Simulation summary

Compound	Symmetry	Theory	ion-clamped dielectric constant (r²SCAN)
monoclinic CuBSeS	Cc, monoclinic	r²SCAN	8.36